First-principles data

When TaAg3 in Pm-3m, No. 221 (-1.5% uniaxial strain along [111]) is calculated with rev-vdW-DF2, the average DOS within approximately ±0.2 eV of the Fermi level is 1.888 states/eV per atom.